Simulation summary

PbZnS2 in P6_3mc; DFT (PBEsol); lowest optical phonon at the zone centre (negative if imaginary): -25.98 cm⁻¹
infinite-layer CaCuO2; r2SCAN meta-GGA; volume: 11.6 Å³/atom